Relaxed structures from a DFT study of W on Ga's site near the interface of amorphous HfO2 on amorphous InGa3Zn2O8

They can include metastable forms and reference structures, such as a clean host or a free molecule. Learned potentials proposed many of the starting structures, and made any amorphous part.

A periodic cell (Ga29Hf40In10O160WZn20, charge +3), relaxed in r2SCAN:
260
Lattice="11 0 0 0 11 0 0 0 25.96" pbc="T T T"
O 6.227 8.288 0.004
Ga 0.938 4.915 0.135
W 1.659 9.299 0.279
O 0.621 1.363 0.429
O 3.092 8.267 0.529
O 4.531 5.856 0.75
O 4.435 10.888 0.701
Zn 4.845 1.884 1.004
O 10.335 5.96 0.953
In 9.804 2.484 1.117
O 0.108 8.404 1.088
O 7.518 10.015 1.278
O 1.824 5.591 1.637
Zn 7.336 0.942 1.655
O 7.168 5.762 1.704
Zn 6.927 7.822 1.776
O 1.513 10.371 1.751
In 9.501 9.743 1.912
Ga 1.481 1.36 2.13
O 6.305 2.635 2.125
Zn 5.717 4.527 2.138
O 3.24 2.048 2.176
Ga 0.515 6.789 2.339
Ga 4.697 9.941 2.255
O 0.662 3.084 2.411
O 8.794 7.739 2.398
O 9.366 0.833 2.454
In 3.507 6.726 2.457
O 8.973 3.734 2.618
Ga 8.831 5.618 2.63
Zn 2.64 3.853 2.742
O 5.165 8.141 2.805
O 1.799 7.931 2.994
O 5.838 0.206 3.085
O 4.25 4.898 3.383
O 10.564 5.847 3.584
O 3.462 10.189 3.602
Zn 7.602 2.845 3.683
Ga 1.623 9.675 3.743
Zn 4.097 1.093 3.793
Ga 0.153 4.099 3.917
O 10.308 9.592 3.898
O 1.191 0.667 3.953
O 8.156 6.012 4.361
In 10.105 0.759 4.497
O 1.891 4.406 4.538
In 8.989 7.942 4.551
Ga 6.769 10.692 4.562
Ga 5.375 7.913 4.731
O 7.038 8.903 4.675
O 3.47 6.947 4.843
O 8.055 1.003 4.966
O 10.302 2.93 5.041
O 6.537 3.553 5.071
Ga 3.484 5.086 5.195
O 3.591 2.063 5.292
Ga 7.147 5.163 5.598
O 1.602 9.273 5.565
O 5.859 6.451 5.705
O 5.852 0.309 6.015
In 1.872 1.21 6.046
Zn 5.031 2.89 6.235
Ga 2.77 8.032 6.168
O 4.57 8.708 6.363
O 10.843 0.304 6.509
O 9.727 7.904 6.465
Zn 0.035 9.283 6.716
Ga 7.494 1.15 6.822
Ga 10.44 3.393 6.824
O 4.084 4.558 6.854
Ga 4.748 10.393 7.149
O 1.037 2.626 7.337
O 10.522 5.148 7.288
O 7.911 5.188 7.29
Zn 5.666 7.225 7.43
O 3.016 10.988 7.385
O 9.092 2.296 7.573
O 6.323 2.359 7.591
Ga 9.102 6.615 7.638
O 2.013 7.45 7.721
O 8.346 10.743 7.762
Ga 9.967 0.598 8.22
O 7.412 7.656 8.22
Zn 0.905 5.885 8.304
O 5.809 10.43 8.621
In 7.698 3.62 8.709
O 0.373 9.864 8.655
Ga 4.201 4.674 8.812
O 4.543 6.659 8.887
Ga 7.456 9.426 8.86
Ga 2.201 10.343 8.924
Zn 1.773 2.668 9.036
O 3.773 2.866 9.13
Zn 5.48 1.543 9.195
O 10.201 6.915 9.208
Ga 2.852 7.398 9.46
O 6.005 4.628 9.616
O 2.363 5.474 9.597
O 3.482 9.184 9.557
O 1.957 0.783 9.986
O 9.93 1.018 10.047
Ga 10.711 8.717 10.026
O 7.193 2.043 10.087
O 8.94 9.351 10.132
In 6.323 6.65 10.203
O 8.871 4.172 10.452
O 6.422 8.836 10.483
O 1.34 7.874 10.589
Ga 9.556 5.888 10.685
Ga 4.867 9.892 10.692
O 4.852 0.713 10.793
O 1.133 3.15 10.77
Ga 8.32 0.919 11.009
Zn 0.504 0.471 11.174
In 3.332 2.008 11.207
O 8.152 6.877 11.191
Ga 1.847 4.817 11.417
Zn 7.22 3.461 11.555
O 3.553 4.042 11.657
O 10.98 5.342 11.682
Ga 7.945 8.809 11.694
O 5.061 6.712 11.864
O 0.082 9.624 11.852
In 10.268 3.142 11.998
O 7.692 10.68 12.211
O 4.492 9.379 12.399
O 8.355 2.097 12.499
Ga 4.738 5.081 12.503
Ga 1.139 8.066 12.491
O 2.106 6.355 12.807
O 2.83 0.97 12.942
O 10.99 1.306 12.857
O 6.242 4.147 12.969
Zn 5.676 8.074 13.193
O 1.31 3.767 13.322
O 10.58 7.435 13.401
O 7.575 8.257 13.392
Zn 10.346 10.398 13.465
Zn 3.435 10.234 13.642
O 9.718 4.192 13.797
Hf 0.237 5.544 13.846
Hf 7.412 0.809 14.067
Hf 1.583 1.997 14.08
O 2.1 8.632 14.074
O 4.28 5.247 14.348
Zn 8.915 7.479 14.522
O 5.73 2.026 14.677
Hf 3.174 6.929 14.693
O 8.888 10.66 14.74
Hf 5.71 4.016 15.009
O 4.912 7.95 14.977
O 0.462 10.702 15.071
O 8.486 2.133 15.325
O 1.652 5.683 15.34
O 6.095 10.616 15.263
O 3.064 2.487 15.495
O 3.261 10.599 15.547
O 7.305 5.066 15.582
O 10.059 5.956 15.603
O 0.469 2.101 15.783
Hf 9.104 4.09 15.769
Hf 9.935 0.819 16.095
Hf 4.597 0.989 16.077
O 7.943 7.864 16.167
Hf 1.56 9.446 16.152
Hf 6.166 8.862 16.4
O 2.695 7.659 16.607
O 10.981 8.094 16.729
O 5.401 3.948 17.006
O 10.95 4.084 17.017
Hf 0.657 6.184 17.028
Hf 1.837 2.948 17.145
O 5.474 7.196 17.549
O 10.113 10.37 17.521
O 5.948 1.2 17.585
O 8.437 4.269 17.707
Hf 6.854 5.643 17.746
Hf 9.137 8.485 17.734
O 3.486 1.834 17.885
O 9.52 1.818 17.881
O 4.941 9.716 17.944
O 7.496 9.705 17.885
O 2.143 10.046 17.939
O 2.18 4.798 17.984
Hf 3.683 8.089 18.412
O 1.041 1.747 18.614
Hf 5.287 2.844 18.737
O 8.258 6.835 18.67
Hf 10.042 3.637 18.857
O 10.77 5.748 18.893
O 1.659 7.507 19.01
Hf 6.39 10.921 19.159
Hf 10.058 0.41 19.252
Hf 2.649 0.476 19.317
O 6.074 4.777 19.375
O 10.125 8.441 19.592
O 3.846 6.46 19.657
O 6.917 2.084 19.757
Hf 1.795 5.587 19.846
O 4.623 0.917 19.984
O 8.35 10.77 20.14
O 3.221 9.395 20.153
O 4.164 3.437 20.35
O 0.728 3.884 20.323
O 8.874 4.526 20.262
O 0.716 10.762 20.27
Hf 9.467 6.493 20.417
O 9.823 2.085 20.464
Hf 0.976 8.734 20.509
O 6.09 9.69 20.895
Hf 4.799 5.296 21.075
O 2.368 1.566 21.176
Hf 7.677 3.189 21.23
O 0.419 6.753 21.274
O 7.982 7.618 21.282
Hf 0.566 2.289 21.496
O 2.683 5.507 21.689
Hf 7.978 9.556 21.748
Hf 4.267 1.991 21.883
O 6.682 4.867 21.917
Hf 4.347 9.021 21.878
O 5.235 7.132 22.076
O 10.21 9.235 22.141
O 2.245 8.393 22.225
O 6.288 2.123 22.479
O 9.158 5.736 22.502
O 4.289 10.968 22.514
O 4.294 3.922 22.802
O 8.804 2.771 22.901
Hf 7.236 6.597 22.916
Hf 1.721 6.635 22.96
O 0.573 3.473 23.131
O 0.367 0.938 23.294
O 7.078 8.657 23.446
O 8.494 10.822 23.406
Hf 10.399 10.267 23.727
Hf 9.734 4.344 23.798
O 3.253 1.783 24.056
O 4.223 8.986 24.061
Hf 7.245 2.184 24.346
O 3.147 6.209 24.313
O 5.814 5.82 24.441
O 0.297 5.962 24.445
Hf 4.156 10.969 24.532
O 6.145 0.348 24.692
Hf 1.326 2.173 24.677
Hf 4.189 4.323 24.676
O 0.702 8.605 24.662
O 8.425 6.676 24.767
O 8.081 3.975 24.94
Hf 7.383 9.817 25.126
O 2.093 10.633 25.124
Hf 4.648 7.323 25.202
O 5.515 2.956 25.392
O 9.396 9.37 25.396
O 10.731 3.587 25.531
O 2.357 3.829 25.475
Hf 10.117 7.349 25.451
Zn 7.222 5.424 25.806
O 8.333 1.387 25.885

A periodic cell (Ga29Hf40In10O160WZn20, charge +3), relaxed in r2SCAN:
260
Lattice="11 0 0 0 11 0 0 0 25.96" pbc="T T T"
O 6.206 8.268 0.042
Ga 0.963 4.92 0.161
O 0.639 1.315 0.461
O 3.063 7.836 0.489
O 4.645 5.646 0.693
W 2.018 9.321 0.679
O 0.321 8.59 0.794
O 3.858 10.259 0.809
Zn 4.842 2.258 1.034
O 10.538 6.077 0.976
In 9.785 2.459 1.135
O 7.565 9.957 1.343
Zn 7.316 0.904 1.661
O 1.919 5.465 1.738
O 7.258 5.828 1.71
Zn 7.035 7.89 1.787
In 9.619 9.785 1.83
O 1.512 10.489 2.03
Ga 1.497 1.394 2.172
O 3.315 1.999 2.172
O 6.396 2.663 2.154
Zn 5.839 4.58 2.193
O 0.692 3.067 2.446
In 3.617 6.619 2.357
Ga 0.65 6.73 2.379
O 8.953 7.767 2.387
Ga 4.65 9.824 2.413
O 9.385 0.845 2.483
O 9.054 3.795 2.627
Ga 8.915 5.683 2.642
Zn 2.689 3.815 2.803
O 1.878 8.062 2.766
O 5.192 8.056 2.831
O 5.801 0.18 2.997
O 4.319 4.858 3.417
O 10.652 5.866 3.632
Zn 7.719 2.871 3.709
Zn 4.112 1.067 3.849
O 3.509 10.144 3.824
Ga 0.175 4.091 3.939
O 10.395 9.638 3.863
Ga 1.605 9.738 3.853
O 1.247 0.77 4.106
O 8.21 6.075 4.362
In 10.139 0.777 4.536
In 9.047 8.007 4.539
Ga 6.776 10.696 4.498
O 1.917 4.338 4.588
O 7.046 8.907 4.616
Ga 5.377 7.894 4.745
O 3.429 6.925 4.81
O 8.061 0.991 4.943
O 10.259 2.961 5.054
O 6.625 3.578 5.072
Ga 3.5 5.082 5.209
O 3.658 2.131 5.292
Ga 7.207 5.201 5.589
O 1.527 9.129 5.578
O 5.861 6.431 5.7
O 5.844 0.289 5.952
In 1.92 1.342 6.089
Zn 5.096 2.959 6.219
Ga 2.77 7.976 6.184
O 4.568 8.669 6.368
O 9.698 7.949 6.479
O 10.858 0.328 6.556
Ga 7.473 1.126 6.8
Ga 10.413 3.432 6.837
Zn 0.026 9.301 6.78
O 4.107 4.581 6.873
Ga 4.741 10.38 7.103
O 7.918 5.202 7.3
O 10.518 5.19 7.275
O 3.003 10.974 7.339
O 1.036 2.717 7.351
Zn 5.662 7.19 7.438
O 6.325 2.341 7.578
O 9.083 2.312 7.571
Ga 9.101 6.639 7.647
O 2.026 7.42 7.746
O 8.34 10.745 7.748
Ga 9.943 0.626 8.224
O 7.402 7.657 8.219
Zn 0.903 5.875 8.328
O 5.804 10.44 8.573
In 7.688 3.615 8.704
O 0.388 9.843 8.68
Ga 4.193 4.667 8.833
O 4.542 6.651 8.905
Ga 7.444 9.43 8.851
Ga 2.207 10.344 8.904
Zn 1.76 2.682 9.058
O 3.768 2.855 9.13
Zn 5.471 1.526 9.182
O 10.2 6.919 9.221
Ga 2.853 7.39 9.483
O 3.482 9.184 9.544
O 6.004 4.619 9.621
O 2.361 5.457 9.617
O 1.953 0.785 9.963
O 9.923 1.019 10.046
Ga 10.71 8.714 10.044
O 7.185 2.032 10.077
O 8.932 9.353 10.121
In 6.321 6.647 10.208
O 8.864 4.171 10.444
O 6.414 8.848 10.471
O 1.346 7.862 10.606
Ga 9.551 5.884 10.693
Ga 4.851 9.883 10.695
O 4.847 0.701 10.785
O 1.121 3.138 10.788
Ga 8.316 0.922 11.015
Zn 0.507 0.465 11.165
In 3.326 1.993 11.212
O 8.146 6.88 11.186
Ga 1.838 4.799 11.439
Zn 7.205 3.46 11.539
O 3.547 4.024 11.666
O 10.971 5.331 11.69
Ga 7.941 8.815 11.688
O 5.041 6.707 11.851
O 0.07 9.616 11.854
In 10.252 3.144 12.012
O 7.707 10.678 12.22
O 4.481 9.363 12.394
O 8.333 2.104 12.5
Ga 4.726 5.078 12.503
Ga 1.128 8.054 12.499
O 10.958 1.295 12.837
O 2.099 6.333 12.82
O 2.787 0.938 12.92
O 6.246 4.165 12.954
Zn 5.671 8.06 13.182
O 1.287 3.74 13.333
O 10.572 7.417 13.398
O 7.568 8.252 13.382
Zn 10.329 10.407 13.463
Zn 3.429 10.224 13.634
O 9.702 4.195 13.805
Hf 0.234 5.529 13.864
Hf 7.412 0.811 14.079
Hf 1.548 1.956 14.088
O 2.09 8.623 14.066
O 4.283 5.241 14.348
Zn 8.904 7.455 14.509
O 5.725 2.032 14.668
Hf 3.166 6.916 14.692
O 8.892 10.661 14.759
Hf 5.734 4.023 14.995
O 4.902 7.941 14.96
O 0.482 10.755 15.054
O 6.091 10.62 15.246
O 8.473 2.132 15.344
O 1.652 5.664 15.361
O 3.038 2.459 15.472
O 3.268 10.59 15.53
O 7.321 5.072 15.576
O 10.064 5.954 15.613
O 0.423 2.144 15.782
Hf 9.115 4.089 15.788
Hf 9.927 0.83 16.119
Hf 4.583 0.997 16.067
O 7.928 7.847 16.147
Hf 1.55 9.456 16.13
Hf 6.16 8.859 16.37
O 2.69 7.669 16.59
O 10.979 8.105 16.696
O 5.4 3.963 16.985
O 10.943 4.1 17.043
Hf 1.832 2.986 17.13
Hf 0.666 6.2 17.051
O 5.466 7.198 17.534
O 10.106 10.373 17.529
O 5.944 1.218 17.575
O 8.428 4.258 17.714
Hf 6.851 5.648 17.74
Hf 9.13 8.49 17.701
O 7.483 9.703 17.849
O 9.502 1.797 17.923
O 3.489 1.857 17.861
O 4.928 9.718 17.902
O 2.111 10.088 17.904
O 2.177 4.813 18.006
Hf 3.687 8.075 18.389
O 1.055 1.824 18.605
Hf 5.281 2.872 18.719
O 8.248 6.845 18.662
Hf 10.043 3.618 18.877
O 10.757 5.742 18.907
O 1.648 7.492 18.956
Hf 6.344 10.904 19.119
Hf 9.985 0.366 19.296
Hf 2.608 0.51 19.281
O 6.031 4.813 19.358
O 10.131 8.444 19.531
O 3.829 6.474 19.661
O 6.869 2.119 19.789
Hf 1.763 5.588 19.882
O 4.592 0.909 19.969
O 3.21 9.4 20.083
O 8.239 10.789 20.11
O 0.727 10.785 20.204
O 4.144 3.435 20.33
O 8.849 4.513 20.253
O 0.703 3.882 20.367
Hf 9.448 6.502 20.395
Hf 0.992 8.752 20.427
O 9.813 2.055 20.498
O 6.023 9.69 20.866
Hf 4.742 5.3 21.08
O 2.358 1.554 21.216
Hf 7.669 3.194 21.26
O 0.394 6.815 21.253
O 7.996 7.659 21.295
Hf 0.547 2.272 21.533
O 2.643 5.564 21.706
Hf 4.292 1.948 21.815
Hf 4.311 8.989 21.836
Hf 7.906 9.61 21.772
O 6.635 4.842 21.915
O 10.017 9.552 21.908
O 5.245 7.132 22.038
O 2.255 8.439 22.142
O 6.277 2.051 22.521
O 9.142 5.694 22.463
O 4.253 10.946 22.57
O 4.208 3.812 22.809
O 8.762 2.776 22.949
Hf 7.245 6.586 22.887
Hf 1.617 6.747 23
O 0.48 3.436 23.165
O 0.371 0.877 23.346
O 7.08 8.62 23.497
O 8.362 10.837 23.501
Hf 10.377 10.188 23.675
Hf 9.689 4.377 23.863
O 0.25 8.287 23.926
O 4.218 8.889 24.007
O 3.116 1.604 24.323
O 3.144 6.194 24.265
Hf 7.24 2.129 24.37
O 5.834 5.807 24.383
O 0.337 5.833 24.486
Hf 4.039 10.85 24.551
Hf 1.231 2.185 24.72
Hf 4.146 4.347 24.662
O 8.497 6.542 24.746
O 5.959 0.3 24.986
O 8.052 3.901 25.017
Hf 4.67 7.295 25.147
O 1.926 10.128 25.074
Hf 7.358 9.81 25.163
Hf 10.169 7.39 25.345
O 5.503 2.972 25.357
O 9.374 9.365 25.428
O 2.35 3.816 25.491
O 10.697 3.589 25.61
Zn 7.184 5.406 25.808
O 8.305 1.315 25.925

A periodic cell (Ga29Hf40In10O160WZn20, charge +2, net moment 1 μB), relaxed in r2SCAN:
260
Lattice="11 0 0 0 11 0 0 0 25.96" pbc="T T T"
Ga 0.919 4.889 0.134
O 6.33 8.276 0.075
O 0.853 1.305 0.49
O 4.524 0.077 0.589
O 4.455 5.818 0.639
O 0.749 7.854 0.612
Zn 4.753 2.013 0.829
O 3.714 8.49 0.948
W 1.914 9.385 0.927
O 10.23 5.872 1.01
In 9.926 2.331 1.181
O 7.145 10.186 1.407
Zn 7.307 1.135 1.646
O 1.848 5.474 1.688
O 7.143 5.577 1.775
Zn 6.94 7.554 1.8
Ga 5.099 9.797 1.819
O 0.351 10.096 1.837
In 9.303 9.832 1.896
O 3.263 2.18 2.123
Ga 1.651 1.213 2.216
Ga 0.551 6.733 2.225
O 8.818 7.825 2.342
O 6.041 2.357 2.385
In 3.608 6.713 2.408
O 2.646 10.441 2.409
O 0.626 2.933 2.504
Ga 8.936 5.516 2.508
O 9.178 0.862 2.596
O 8.931 3.643 2.554
Zn 2.604 3.891 2.692
Zn 6.005 4.289 2.794
O 1.76 8.023 2.866
O 5.301 8.013 2.913
O 4.253 4.872 3.427
O 5.332 10.775 3.4
Zn 4.511 1.531 3.534
O 10.627 5.823 3.572
Ga 1.181 9.673 3.705
Ga 0.173 4.059 3.925
O 1.136 0.679 4.064
Zn 8.113 2.79 4.057
O 10.212 9.593 4.126
O 8.183 5.992 4.26
In 9.029 7.878 4.54
In 10.078 0.712 4.604
O 1.883 4.222 4.607
Ga 6.695 10.667 4.583
Ga 5.521 7.943 4.747
O 6.56 3.658 4.842
O 3.344 6.876 4.81
O 7.155 8.919 4.793
O 8.011 0.983 5.043
O 10.087 3 5.035
O 3.764 1.999 5.2
Ga 3.433 5.056 5.188
O 1.641 9.303 5.488
Ga 7.194 5.211 5.563
O 5.866 6.444 5.706
In 2.007 1.233 5.966
O 5.901 0.243 6.125
Ga 2.751 8.008 6.102
Zn 5.09 2.922 6.197
O 4.564 8.685 6.311
O 9.79 7.829 6.466
O 10.863 0.303 6.573
Zn 0.047 9.277 6.676
Ga 10.449 3.356 6.841
O 4.114 4.548 6.834
Ga 7.471 1.053 6.916
O 1.11 2.65 7.225
O 7.945 5.154 7.242
Ga 4.746 10.332 7.192
O 10.53 5.099 7.34
Zn 5.667 7.2 7.434
O 3.028 10.98 7.366
O 9.123 2.259 7.616
O 6.36 2.391 7.552
Ga 9.125 6.589 7.651
O 2.017 7.463 7.694
O 8.366 10.688 7.824
O 7.426 7.611 8.222
Ga 9.99 0.543 8.262
Zn 0.92 5.893 8.294
In 7.732 3.611 8.707
O 0.365 9.823 8.656
O 5.812 10.385 8.668
Ga 4.2 4.674 8.791
O 4.548 6.66 8.887
Ga 7.471 9.368 8.896
Ga 2.184 10.334 8.891
Zn 1.758 2.655 8.976
O 3.765 2.868 9.103
Zn 5.448 1.618 9.191
O 10.213 6.89 9.226
Ga 2.857 7.403 9.441
O 3.481 9.191 9.523
O 6.014 4.618 9.573
O 2.378 5.473 9.578
O 1.918 0.784 9.931
Ga 10.727 8.687 10.042
O 9.923 0.985 10.073
O 7.186 2.032 10.072
In 6.317 6.619 10.231
O 8.956 9.302 10.16
O 8.874 4.157 10.456
O 6.435 8.799 10.499
O 1.362 7.854 10.593
Ga 4.89 9.908 10.649
O 1.149 3.143 10.727
Ga 9.563 5.87 10.703
O 4.809 0.732 10.754
Ga 8.309 0.915 11.025
Zn 0.516 0.442 11.176
In 3.272 2.004 11.199
O 8.148 6.841 11.207
Ga 1.85 4.807 11.401
Zn 7.217 3.456 11.56
O 3.552 4.033 11.647
O 10.992 5.314 11.681
Ga 7.956 8.787 11.719
O 5.039 6.697 11.871
O 0.099 9.602 11.865
In 10.275 3.136 12.018
O 7.689 10.665 12.218
O 4.523 9.396 12.363
O 8.333 2.097 12.503
Ga 4.713 5.071 12.531
Ga 1.145 8.04 12.499
O 10.953 1.289 12.827
O 2.114 6.321 12.819
O 2.762 0.918 12.895
O 6.237 4.156 12.961
Zn 5.673 8.076 13.184
O 1.285 3.708 13.313
O 10.584 7.397 13.382
O 7.58 8.229 13.405
Zn 10.355 10.399 13.473
Zn 3.45 10.221 13.616
O 9.709 4.199 13.801
Hf 0.255 5.517 13.865
Hf 7.408 0.804 14.09
Hf 1.544 1.927 14.104
O 2.107 8.622 14.059
O 4.291 5.24 14.375
Zn 8.911 7.419 14.536
O 5.723 2.035 14.685
Hf 3.176 6.925 14.711
O 8.915 10.675 14.747
Hf 5.753 4.027 15.024
O 4.909 7.952 14.964
O 0.527 10.812 15.048
O 8.457 2.14 15.342
O 6.108 10.621 15.261
O 1.661 5.663 15.37
O 3.023 2.446 15.472
O 3.293 10.583 15.514
O 7.34 5.076 15.581
O 10.072 5.964 15.604
O 0.382 2.211 15.762
Hf 9.136 4.09 15.8
Hf 9.931 0.857 16.114
Hf 4.584 1.005 16.084
Hf 1.563 9.48 16.144
O 7.934 7.869 16.162
Hf 6.161 8.866 16.406
O 2.691 7.683 16.601
O 10.986 8.126 16.692
O 5.408 3.969 17.009
Hf 1.828 3.025 17.129
O 10.953 4.14 17.055
Hf 0.68 6.227 17.071
O 5.467 7.194 17.546
O 10.115 10.395 17.511
O 5.928 1.224 17.59
O 8.443 4.278 17.716
Hf 9.129 8.511 17.717
Hf 6.855 5.644 17.781
O 9.505 1.829 17.904
O 3.483 1.895 17.866
O 4.932 9.717 17.927
O 7.485 9.722 17.872
O 2.126 10.139 17.889
O 2.18 4.843 18.023
Hf 3.686 8.081 18.42
O 1.045 1.861 18.577
O 8.244 6.864 18.677
Hf 5.262 2.876 18.768
Hf 10.061 3.645 18.89
O 10.762 5.772 18.915
O 1.648 7.524 18.973
Hf 6.352 10.941 19.162
Hf 10.001 0.4 19.279
Hf 2.623 0.552 19.296
O 6.061 4.798 19.402
O 10.128 8.472 19.533
O 3.827 6.48 19.684
O 6.89 2.124 19.769
Hf 1.765 5.627 19.919
O 4.592 0.96 19.977
O 3.205 9.418 20.089
O 8.27 10.814 20.114
O 8.857 4.543 20.25
O 0.74 10.818 20.177
O 4.146 3.472 20.39
O 0.703 3.914 20.382
Hf 9.454 6.52 20.421
O 9.826 2.081 20.474
Hf 0.977 8.794 20.465
O 6.066 9.723 20.896
O 2.332 1.615 21.173
Hf 7.63 3.255 21.241
Hf 4.732 5.342 21.161
O 0.39 6.849 21.262
O 8.024 7.682 21.32
Hf 0.527 2.301 21.55
O 2.626 5.638 21.754
Hf 4.317 9.045 21.848
Hf 7.971 9.622 21.772
Hf 4.22 2.023 21.924
O 10.115 9.581 21.889
O 6.639 4.9 21.954
O 5.265 7.183 22.047
O 2.227 8.508 22.191
O 6.246 2.157 22.475
O 9.15 5.708 22.472
O 4.231 10.986 22.487
O 8.747 2.803 22.907
O 4.221 3.958 22.865
Hf 7.252 6.621 22.944
Hf 1.585 6.813 23.058
O 0.47 3.442 23.18
O 0.438 0.86 23.359
O 7.173 8.658 23.521
O 8.503 10.818 23.5
Hf 10.435 10.181 23.694
Hf 9.662 4.394 23.897
O 0.147 8.264 23.935
O 4.301 8.975 24.012
O 3.167 1.693 24.089
Hf 7.243 2.129 24.308
O 3.095 6.38 24.338
O 5.811 5.911 24.443
O 0.288 5.812 24.524
Hf 4.067 10.912 24.527
O 6.106 0.325 24.572
Hf 1.299 2.193 24.707
Hf 4.174 4.47 24.748
O 8.46 6.441 24.77
O 8.064 3.853 25.043
Hf 7.38 9.888 25.148
O 5.522 3.032 25.343
Hf 4.63 7.41 25.273
O 2.12 10.134 25.28
Hf 10.114 7.374 25.409
O 2.363 3.853 25.455
O 10.719 3.492 25.601
O 9.377 9.358 25.597
Zn 7.098 5.288 25.839
O 8.321 1.259 25.906
